First-principles data

r2SCAN on r2SCAN+rVV10 geometries gives a C atom (in C4O4W; bonded to O and W, and to 2 Co of the surface) of the adsorbed product of the step W(CO)5* → W(CO)4* + CO* (earlier: W(CO)6 dissociates at its bond to CO) on pristine cobalt (0001) substrate (surface coverage 1.19 nm⁻²) (remark: the product may have lower forms) a ground-state Bader charge of C of 0.47 e, a Bader charge on C in the core-hole state, including the charge of the hole of -0.24 e and a core-hole-induced increase in the adsorbate's Bader electron count (overestimates CT) of 1.08.